formula	system	theory	remark	result
adsorbed NCHCHN on Al/Ni-terminated NiAl(110)	-	optB88-vdW//rev-vdW-DF2	the same calculation in rev-vdW-DF2 missed its lab check	formation energy E_f with respect to gaseous NH3, CH4 and H2 2.49 eV
interstitial H near the interface of Al2O3 on GaN(0001)	5.1 Å into the GaN from interface 2, the N face, (000-1), of GaN against Al2O3, bonded to 1 N at charge +1, bonded to 3 Ga at charge -1, Fermi level at the VBM of GaN, against H2 molecules	r²SCAN	one site in one model; not checked against measurements	defect formation energy in charge state +1 -0.31 eV; defect formation energy in charge state 0 2.91 eV; defect formation energy in charge state -1 4.32 eV
fluorine substituting for oxygen in amorphous indium gallium zinc oxide (In:Ga:Zn = 2:1:1)	oxygen position formerly bound to gallium at 1.86 and 1.88 Å, zinc at 2.10 Å and indium at 2.14 Å, Fermi level at the bottom of the conduction band, relative to half a molecule each of F2 and O2	r²SCAN	a learned potential made the glass; not checked against measurements; one site in one model; in a larger cell the conduction band may take its electrons; includes a lasting rearrangement of the glass	formation energy in charge state -1 3.15 eV
H atom in an interstitial position near the boundary between orthorhombic Hf0.5Zr0.5O2(100) and amorphous SiO2	2.8 Å into the amorphous SiO2 from interface 2, bonded to 1 O at charge +1, bonded to 1 Si + 1 Zr at charge -1, Fermi level at the VBM of orthorhombic Hf0.5Zr0.5O2, against H2 molecules	HSE06	one site in one model; not checked against measurements	defect formation energy in charge state 0 2.27 eV